hydroxylated monoclinic HfO2(001), with 7.6 bridging OH per nm², etch step *Hf + *OH + HF(g) → *Hf-F + H2O(g) (HF turning OH into H2O), 1.06 nm² cell by ωB97M-V//r2SCAN+rVV10 (remark: not checked against measurements; a better way to the gas may need less) → desorption energy of the gaseous product 0.56 eV
3rd TS for Si-Ge cleavage with NH2O⁻(aq) as the etching species and the SiH2(GeH3)-GeH3 cluster standing in for SiGe, 3 further explicit waters, etchant at 1 mol/L, associative path; at this point: Si-O forms and H transfer by B3LYP-D4/C-PCM → Si-Ge distance (bond to the leaving group) 4.174 Å, magnitude of the imaginary frequency 1348 cm-1, Si-O distance (forming bond) 1.946 Å, angle between the forming bond and the bond to the leaving group 44 degrees
Pd2Al3 (P-3m1, no. 164), 0.2 at.% excess Al by r2SCAN + transition-state theory with r2SCAN vibrations (remark: this method missed its lab check on diffusion in compounds; a lower path may exist) → Arrhenius activation energy at 300 °C of the net-transport (not tracer) diffusivity of Pd (in the basal plane) 3.00 eV, log10 of the net-transport (not tracer) diffusivity of Pd in cm²/s at 100 °C (in the basal plane) -38.2, log10 of the net-transport (not tracer) diffusivity of Pd in cm²/s at 300 °C (in the basal plane) -25.7, log10 of the net-transport (not tracer) diffusivity of Pd in cm²/s at 400 °C (in the basal plane) -21.6, prefactor of the net-transport (not tracer) diffusivity of Pd (in the basal plane) 5 cm²/s, activation volume of the net-transport (not tracer) diffusivity of Pd (in the basal plane) -0.05 atomic volumes
exit-channel complex of the gas-phase Co(CH2CHCH2)(CO)3 + SiH2Cl2 → CoH(CO)3 + SiHCl2CH2CHCH2 ligand exchange, singlet by r2SCAN-D4//ωB97X-D3(BJ) (remark: not checked against measurements) → enthalpy at 298 K relative to the separated reactants -36.7 kJ/mol
Mg-doped tetragonal (P42/nmc) ZrO2 with Mg on 3.12% of cation sites and compensating vacancies on 1.56% of O sites, clamped to the polar phase's (001) plane at 0% biaxial strain, in its own lowest orientation, one quasi-random Zr31MgO63 cell by r2SCAN+rVV10 → density 5.931 g/cm³, effective polar phonon frequency 198 cm-1
bare (110) face of tungsten, reaction MoOF4 → MoF4* + O* at a full inhibitor layer of aniline (bound by aniline → C6H6N* + ½ H2; 2.0 per nm²), less one molecule per cell,, 1.48 nm² cell by optB88-vdW//r2SCAN+rVV10 (remark: not checked against measurements) → transition-state energy (relative to the separated reactants) -4.29 eV, shift of the transition-state energy by the inhibitor (inhibited less uninhibited surface, each at its best site) -0.66 eV, reaction energy (from the separated reactants to the adsorbed products) -4.84 eV
180° ferroelectric domain wall lying in the (21-30) plane of wurtzite ZnO, an IDB* with a kink every 2½ cells, whose step moves those kinks, at +4% biaxial strain across the polar axis by GGA-PBEsol (remark: not checked against measurements) → wall energy 133.8 mJ/m², barrier for the whole wall to move one step 44.8 mJ/m², change in polarization across the wall 137.0 μC/cm²
polar dissociation of an isolated PtCl2 molecule to PtCl⁺ and Cl⁻ by electron impact by CCSD(T)//ωB97X-D3(BJ) (remark: not checked against measurements) → thermochemical threshold energy at 0 K 9.58 eV
orthorhombic (Pca2_1) ZrO2(001) ferroelectric capacitor with Re(0001) electrodes at zero bias, 8 cation planes thick, hcp Re strained to fit the film, abrupt single-domain model, polarization counted from cubic fluorite, planes counted from the interface that the polarization points away from by r2SCAN+rVV10 (remark: not checked against measurements; the electrode is strained by up to 6.0%) → mean cation Bader charge in cation plane 7 2.68 e, mean cation Bader charge in cation plane 8 2.38 e
non-crystalline Si3N4 with 4.3 surface NH2 and 4.3 surface NH per square nanometer, reaction Mo(CO)6 → MoC6O6(NH2)* (in which the surface's Si-N bond parts, with what it took from the surface in brackets) at a full inhibitor layer of acetylacetone (enol) (bound by Hacac + NH2* → C5H7O2* + NH3; 3.4 per nm²), less one molecule per cell,, 1.16 nm² cell by rev-vdW-DF2//r2SCAN+rVV10 (remark: not checked against measurements; its edge-sharing tetrahedra may be unusually reactive; one patch of a glass that a learned potential made; the slab has a lower form) → reaction energy (from the separated reactants to the adsorbed products) 0.34 eV
Ru(0001) surface with a 1/4 ML p(2×2) oxygen adlayer in hcp hollow sites, Cl atom (bonded to Si, and to Ru of the surface) of intact adsorbed SiH3Cl, coverage 0.99 per nm² by r2SCAN ΔSCF on r2SCAN+rVV10 geometries (remark: its lab check passed, but had no case like this; at best metastable, as a reacted form is lower) → core-level Cl 2p3/2 binding energy (from the Fermi level, calibrated to one measured line) 200.01 eV
InGaZnO4 (amorphous, bare surface), Hf atom (bonded to 3 N and 5 C, and to O of the surface) of intact adsorbed HfCp(NMe2)3, coverage 0.86 per nm² by HSE06 ΔSCF on r2SCAN+rVV10 geometries (remark: its lab check passed, but had no case like this; one small patch, and a learned potential made the glass; its calibration, in a metal, may not carry over; less sure for a transition metal in a compound) → core-level Hf 4f7/2 binding energy (from the vacuum level of the adsorbate-free surface, calibrated to one measured line) 21.83 eV
rutile TiO2 with 1 Ti replaced by Lu and 1 by Ta in a supercell of 8 formula units, lowest arrangement found, stress-free, space group Cm, the ideal rutile cell's axes a ≤ b by LDA (remark: not checked against measurements; undoped rutile TiO2 comes out much too soft; includes local shifts around the defects) → mean polar displacement of Ti along a 0.024 Å, mean polar displacement of Ti along b 0.024 Å, mean polar displacement of Ti along c 0.005 Å
isolated neutral Cs–Lu atom pair, lowest electronic state found, relative to the separate atoms by scalar-relativistic LDA (remark: not checked against measurements) → interaction energy (1.5 Å apart) 42.82 eV, interaction energy (1.6 Å apart) 29.99 eV, interaction energy (1.8 Å apart) 14.81 eV, interaction energy (2 Å apart) 7.147 eV, interaction energy (2.2 Å apart) 3.333 eV, interaction energy (2.4 Å apart) 1.412 eV
diffusion of copper along the Σ3 (112)[1-10] symmetrical tilt grain boundary in face-centered cubic aluminum by GGA-PBEsol (remark: the same calculation in r2SCAN missed its lab check; may depend on the cell's width) → activation energy in the easiest direction minus the bulk's -0.67 eV, activation energy in the easiest direction minus the bulk's, plus the segregation energy -0.91 eV
amorphous indium-zinc oxide (1:1 In:Zn), O atom (bonded to 1 In and 3 Zn at 1.96 to 2.12 Å), defect-free, quenched sample 3 by LAK on r2SCAN geometries (remark: such values missed their lab check; a learned potential made the glass; the sign means little, as η is near 1) → quadrupole coupling C_Q of ¹⁷O -1.99 MHz
Si(OSiH3)2(OCH3)-OSiH3 (SiO2 cluster model) + H2O at TS1 of aqueous Si-O bond cleavage, 3 further explicit waters, in pure water, associative path; at this point: Si-O forms by ωB97M-V/SMD//B3LYP-D4 → Si-O Wiberg bond order (bond to the leaving group) 0.72, intrinsic atomic orbital charge on the central Si 1.88 e, intrinsic atomic orbital charge on the leaving O -1.01 e, Si-O Wiberg bond order (forming bond) 0.24
bare α-Al2O3(0001), surface O atom (bonded to 3 Al, and to Si of the adsorbate; 0.1 Å above the adsorbate-free surface's top heavy atom) beside the adsorbed product of the step SiMe3(NMe2) → SiMe3* + NMe2*, coverage 0.73 per nm² by r2SCAN+rVV10 (remark: the product may have lower forms) → shortest bond length O-Al 1.83 Å, longest bond length O-Al 2.17 Å, bond length O-Si (to the adsorbate) 1.77 Å
gas-phase ion-pair formation e⁻ + Co(OMe) → Co⁺ + OCH3⁻ + e⁻ by B2GP-PLYP-D3(BJ)//ωB97X-D3(BJ) (remark: not checked against measurements; a ground state's spin is unsure) → thermochemical threshold energy at 0 K 8.50 eV
amorphous TiO2 with 4.1 OH per nm², reaction O-H* + MoO2Cl2 → O-MoO2Cl* + HCl at a full inhibitor layer of trimethoxy(propyl)silane (bound by Si(nPr)(OMe)3 + H* → SiC5H13O2* + CH4O; 2.0 per nm²), 1.46 nm² cell, gas at 10 Pa by transition-state theory on rev-vdW-DF2//r2SCAN+rVV10 (remark: not checked against measurements; from a constrained structure, not a true saddle; one patch of a glass that a learned potential made; the products lie above the transition state; with estimated vibrations) → log10 of the net rate per site in s⁻¹, ignoring competing reactions (250 °C) 4.0, log10 of the net rate per site in s⁻¹, ignoring competing reactions (400 °C) 3.2, log10 of the net rate per site in s⁻¹, ignoring competing reactions (550 °C) 2.6
gas-phase dissociative electron attachment e⁻ + SnMeCl2 → SnCl2⁻ + CH3 by PBE0-D3(BJ)//ωB97X-D3(BJ) (remark: not checked against measurements) → thermochemical threshold energy at 0 K -0.62 eV
second transition state in the aqueous cleavage of the Si-C bond of SiF3-CH3 (a cluster model of a low-k organosilicate) by OH⁻ with N(CH3)4⁺, 3 further explicit waters, etchant at 1 mol/L, its parts already together, associative path; at this point: Si-O forms, Si-C breaks and H transfer by B3LYP-D4/C-PCM → Si-C distance (bond to the leaving group) 2.170 Å, magnitude of the imaginary frequency 1467 cm-1, Si-O distance (forming bond) 1.891 Å, angle between the forming bond and the bond to the leaving group 78 degrees
the gas-phase protolysis Ir(acac)(CO)2 + HCOOH → Ir(HCOO)(CO)2 + Hacac, Hacac: acetylacetone (enol), acac: acetylacetonate by ωB97X-D3(BJ) → activation entropy at 298 K and 1 bar (from separated reactants, singlet path) -162.5 J/(mol K), zero-point contribution to the activation enthalpy (from separated reactants, singlet path) -8.9 kJ/mol
diamond cubic Si (Fd-3m, no. 227), substitutional Ag impurity (AgSi), charge -2, spin 1/2, about C1 symmetry, nucleus: Si with 3 Si at 2.32 to 2.36 Å and 1 Ag at 2.44 Å, with the most spin by HSE06 → net spin on the atom (in its Voronoi cell) 0.261 electrons, net s spin on the atom (in its PAW sphere) 0.024 electrons, net p spin on the atom (in its PAW sphere) 0.096 electrons